Computed values

At the MACE-MPA-0 (machine-learned potential) level, AgMg3 in #71 (remark: doubtful: the cell and its end members may not have kept one structure) shows a mixing energy relative to Mg and Ag in the P63/mmc structure of -106.1 meV atom⁻¹.